DFT results

When a Ta–La defect pair (TaHf–LaHf) in m-HfO2 (charge +1, spin 1/2, about C1 symmetry, nucleus: Ta with 7 O at 1.89 to 2.23 Å, part of the defect, 3.91 Å from the atom with the most spin) is calculated with DD-PBE0 on HSE06 geometries, the site spin magnetisation (Voronoi-cell integration) is 0.000 electrons.
When Mg substituting for Si (MgSi) in 3C-SiC in F-43m, No. 216 (3C polytype, charge +1, spin 3/2, about Td symmetry, nucleus: Si with 4 C at 1.88 to 1.89 Å, 3.42 Å from the atom with the most spin, mean of 12 alike) is calculated with r2SCAN on HSE06 geometries, the site spin magnetisation (Voronoi-cell integration) is -0.002 electrons.
We ran r2SCAN on HSE06 geometries on an interstitial vanadium atom paired with Au at a substitutional site in Si (charge +1, spin 1/2, about C2v symmetry, nucleus: Si with 4 Si at 2.36 to 2.37 Å, 7.07 Å from the atom with the most spin, mean of 2 alike) (remark: the ground state is unsure; may be spin-contaminated) and found that its site spin magnetisation (Voronoi-cell integration) is -0.034 electrons.